DFT results

r²SCAN run on h-BN [P63/mmc], O on N's site next to Si on B's site, at the measured lattice, charge -2, atom: N with 2 B at 1.42 to 1.43 Å and 1 Si at 1.79 Å, 1.6 Å from the defect finished: ground-state Bader charge of N = -2.24 e, Δq_Bader(N) relative to the pristine bulk = -0.02 e
r2SCAN on r2SCAN+rVV10 geometries run on GaN(0001) with 75% OH and 25% H₂O on the top-layer Ga sites, N atom (in C6H8N, which has no bond to the surface; bonded to 3 H and C; donating 3 H bonds to O) of reacted aniline (turned into C6H8N (with H from the slab, with no bond to the surface)), surface coverage 0.95 nm⁻² (remark: the slab has an unscreened polarization field; the surface is metastable, as it has a lower form; other products may be lower) finished: ground-state Bader charge of N = -1.33 e, q_Bader(N) with the core hole (hole charge included) = -1.31 e, gain in QTAIM electron population of the adsorbate due to the core hole (exaggerates the charge transfer) = 0.17
r2SCAN on r2SCAN+rVV10 geometries run on hydroxylated α-cristobalite SiO₂(101) (single silanols, 4.9 OH/nm²), N atom (in C2H6NSb; bonded to 2 C and Sb) of the adsorbed product of the step O-Sb(NMe2)2* + H → O-Sb(NMe2)* + HNMe2 (earlier: Sb(NMe2)3 binds at O-H and loses NMe2 as HNMe2), surface coverage 0.61 nm⁻² (remark: the product may have lower forms) finished: ground-state Bader charge of N = -1.30 e, ground-state spin moment localized on N = 0.11 μB
r2SCAN on r2SCAN+rVV10 geometries run on fluorinated (-111) surface of monoclinic HfO₂ with 18.3 F atoms per nm², N atom (bonded to H, N and C) of intact adsorbed benzotriazole, surface coverage 0.76 nm⁻² (remark: the surface is metastable, as it has a lower form; a bond of the surface opens) finished: ground-state Bader charge of N = -0.81 e, q_Bader(N) with the core hole (hole charge included) = -0.95 e, gain in QTAIM electron population of the adsorbate due to the core hole (exaggerates the charge transfer) = 0.15